formula  space group  case  theory  remark  result
trigonal Rb₂TbYO₄  P3̄m1  Vac_O, site 2d at 1/3 2/3 0.59  r2SCAN with HSE06 band edges  further charges may be stable  ZPL of the conduction-band-to-defect transition (initial charge state +2) 2.80 eV; E_rel (e⁻ capture at q = +2) 0.78 eV; avg. phonon energy (e⁻ capture at q = +2) 49 meV; HR factor S, lower limit (e⁻ capture, charge state +2) 16.2; classical electron capture barrier ΔE_b (initial charge +2) 1.30 eV; vertical emission energy for radiative electron capture by the +2 state 2.02 eV
beta-strontium orthosilicate  -  Srᵢ  HSE06  further charges may be stable  ZPL (h⁺ capture at q = +1) 5.29 eV; relaxation energy for hole capture in charge state +1 1.39 eV; average phonon energy ⟨ħω⟩ for hole trapping at a defect of charge +1 38 meV; classical nonradiative hole-trapping barrier (defect charge +1 before capture) 2.75 eV; PL peak position for radiative hole capture by the +1 charge state 3.91 eV; free-to-bound emission linewidth at room temperature (hole capture in charge state +1) 0.68 eV
monoclinic Tb₃ONSe₂  C2/m  Vac_Tb, site 4i at 0.19 0 0.68  r2SCAN with HSE06 band edges  -  ZPL of the conduction-band-to-defect transition (initial charge state -2) 1.49 eV; E_rel (e⁻ capture at q = -2) 0.64 eV; avg. phonon energy (e⁻ capture at q = -2) 39 meV; HR factor S, lower limit (e⁻ capture, charge state -2) 16.5; classical electron capture barrier ΔE_b (initial charge -2) 0.28 eV; vertical emission energy for radiative electron capture by the -2 state 0.85 eV
orthorhombic CaB₄S₇  Pmn2₁  Fe_Ca  r2SCAN with HSE06 band edges  -  ZPL (h⁺ capture at q = -1) 2.47 eV; relaxation energy for hole capture in charge state -1 0.37 eV; average phonon energy ⟨ħω⟩ for hole trapping at a defect of charge -1 42 meV; lower bound to the Huang-Rhys S factor for hole capture at a centre in charge state -1 8.9; classical nonradiative hole-trapping barrier (defect charge -1 before capture) 2.96 eV; PL peak position for radiative hole capture by the -1 charge state 2.10 eV